DFT results

Ni-for-Hf substitution in a freestanding 1T-phase HfS₂ monolayer by HSE (remark: a hybrid suits the metal reservoir poorly; a lower bound, as the guest's own compounds aren't counted; not checked against measurements) → E_f (q = 0, Hf-rich, μ_Ni = μ(fcc Ni)) 5.76 eV, E_f (q = 0, S-rich, μ_Ni = μ(fcc Ni)) 0.44 eV
Ir-for-Pt substitution in a freestanding 1T-phase PtSe₂ monolayer by rev-vdW-DF2 (remark: not checked against measurements) → formation energy when neutral (from fcc Ir and fcc Pt) 0.89 eV
Se-site C in free-standing InSe single layer by r2SCAN+rVV10 (remark: not checked against measurements) → formation energy when neutral (from graphite and solid Se) 4.95 eV
free-standing 2H-MoS₂ monolayer containing C_S next to V_S in the opposite S sublayer by HSE (remark: not checked against measurements) → formation energy when neutral (from graphite and α-S) 5.57 eV
free-standing 2H-MoTe₂ monolayer containing Cr_Mo beside V_Te by HSE (remark: a hybrid suits the metal reservoir poorly; not checked against measurements) → formation energy when neutral (from bcc Cr, bcc Mo and solid Te) 2.74 eV
(OH)_Se in free-standing monolayer 2H-WSe₂ by HSE (remark: not checked against measurements) → formation energy when neutral (from O2 gas, H2 gas and solid Se) 0.13 eV
Ti_ad on free-standing ML 2H-MoSe₂ by rev-vdW-DF2 (remark: not checked against measurements) → neutral defect formation energy (hcp titanium reference) 1.93 eV
vacancy of N in free-standing monolayer ZrNCl (β) by r2SCAN+rVV10 (remark: depends on the cell's size; not checked against measurements) → formation enthalpy of the neutral defect with respect to N₂(g) 3.48 eV
an adatom of H on free-standing monolayer WS2 (2H) under 2% biaxial tension by HSE (remark: not checked against measurements) → formation enthalpy of the neutral defect with respect to H₂(g) 1.86 eV
W interstitial inside the layer of free-standing monolayer 2H-WTe₂ by rev-vdW-DF2 (remark: not checked against measurements) → neutral defect formation energy referenced to bcc W 2.46 eV
an adatom of Cu on free-standing monolayer h-BN by r2SCAN+rVV10 (remark: not checked against measurements) → formation enthalpy of the neutral defect with respect to fcc Cu 3.55 eV
substitutional S on the Se site in a freestanding pentagonal PdSe₂ monolayer by r2SCAN+rVV10 (remark: not checked against measurements) → formation energy when neutral (from α-S and solid Se) -0.02 eV
an adatom of H on free-standing monolayer antimonene (buckled honeycomb) by HSE (remark: not checked against measurements) → formation enthalpy of the neutral defect with respect to H₂(g) 1.13 eV
substitutional Pt on the Pd site in a freestanding pentagonal PdS₂ monolayer by r2SCAN+rVV10 (remark: not checked against measurements) → formation energy when neutral (from fcc Pt and fcc Pd) -0.12 eV
vacancy of P in free-standing monolayer phosphorene by HSE (remark: not checked against measurements) → formation energy when neutral (from black P) 1.81 eV, formation energy when neutral (with P from the monolayer itself) 1.82 eV
W adatom adsorbed above the outer S atomic plane of free-standing monolayer Janus 2H-WSSe by rev-vdW-DF2 (remark: the same atoms are lower as another defect; not checked against measurements) → neutral defect formation energy referenced to bcc W 5.81 eV